Simulation summary

At the r2SCAN level, a free-standing (111) slab, 0.61 nm thick, of cubic cobalt disilicide [Fm-3m] (6 atomic planes, both surfaces ending in Si 0.77 Å above the adjacent Co plane as cut, ordered H overlayer adsorbed on the upper surface at a coverage of 8.2 atoms nm⁻²) shows a H height above the topmost atom of the film of 0.96 angstrom, a smallest H adatom–Co nearest-neighbour separation of 1.58 angstrom and a smallest H adatom–Si nearest-neighbour separation of 1.73 angstrom. According to r2SCAN, a free-standing (100) slab, 1.02 nm thick, of cubic scandium trialuminide [Pm-3m] (5-atomic-layer slab, Al termination on both surfaces, ordered H overlayer adsorbed on the upper one at a coverage of 6 atoms/nm²) has a H height above the topmost atom of the film of 1.11 angstrom and a smallest H adatom–Al nearest-neighbour separation of 1.80 angstrom.